Calculated properties

We ran PBEsol on ordered Sn0.75Ge0.25O2 (I-42m) (remark: doubtful: it includes the strain energy of another functional's geometry) and found that its energy of formation is -1.62 eV/atom. We ran MACE-MPA-0 (machine-learned potential) on Mn incorporated on the Fe sublattice in oP10-iron tetraboride (1 of 8 replaced) and found that its substitution energy is -0.65 eV.